First-principles data

According to G₀W₀@HSE06, MnWO4 (P2/c) (start: HSE06) has a band gap by G0W0 from HSE06 of 3.98 eV, a least direct gap within one spin by G0W0 from HSE06 of 4.09 eV, a splitting of the conduction edge between the spins by G0W0 from HSE06 of 0.00 eV and a splitting of the valence edge between the spins by G0W0 from HSE06 of 0.00 eV.
According to G₀W₀@HSE06, AgNb2F12 (P-1) (start: HSE06) has a band gap by G0W0 from HSE06 of 5.51 eV, a least direct gap within one spin by G0W0 from HSE06 of 5.58 eV, a splitting of the conduction edge between the spins by G0W0 from HSE06 of 0.00 eV and a splitting of the valence edge between the spins by G0W0 from HSE06 of 0.00 eV.